| crystal | space group | system | functional | vacuum work function [eV] | measured |
|---|---|---|---|---|---|
| (001)-oriented Nb5Ni4P4 surface | I4/m | top layer Nb5Ni4P4, then Nb5Ni4P4 | r²SCAN | 4.2 | - |
| (100)-oriented tellurium surface | C2/m | top layer Te, then Te and Te | r2SCAN+rVV10 | 4.6 | Te (P3121): work function = 4.7 eV (contact potential) |
| YHfRu2 | P4/mmm | (001) surface, ending in Y over Ru | r²SCAN | 3.3 | - |
| (001)-oriented AuIn2Na surface | Cmcm | top layer In, then In | r²SCAN | 4.0 | - |
| Fe5Si3 | P63/mcm | (0001) surface, ending in Fe3Si3 over 2 Fe | r²SCAN | 4.5 | - |
| Zr6CoGa2 | P-62m | (11-20) surface, ending in 2 Zr over CoGa2 | r²SCAN | 3.4 | - |
| (10-11)-oriented Mn2O24P6TiV3 surface | R3 | top layer O, then P, O (out of MnO2), O, O, V, O and P | r²SCAN | 6.2 | - |
| Ti2C | Fd-3m | (110) surface, ending in Ti2C over Ti2C | r²SCAN | 2.9 | - |
| (001)-oriented tricopper silicide surface | I4/mmm | top layer CuSi, then 2 Cu | r²SCAN | 4.8 | - |
| TiV3N4 | Pm-3m | (100) surface, ending in V2N2 over TiVN2 | r²SCAN | 3.3 | - |
| (100)-oriented SiTi3 surface | P42/n | top layer Ti, then Si and Ti | r²SCAN | 3.9 | - |
| (100)-oriented CuHfSi surface | Pnma | top layer Cu, then Si | r²SCAN | 4.7 | - |
| (111)-oriented GaMnNi2 surface | Fm-3m | top layer Mn, then Ni | r²SCAN | 3.8 | - |
| antiperovskite Ce3AlN | Pm-3m | (110) surface, ending in 2 Ce over CeAlN | r²SCAN | 2.8 | - |
| (100)-oriented Au3BaGe surface | P4/nmm | top layer a half layer of Au, then BaAuGe | r²SCAN | 3.9 | - |
| (101)-oriented AsYZr surface | I4/mmm | top layer a half layer of Y, then Zr | r²SCAN | 3.2 | - |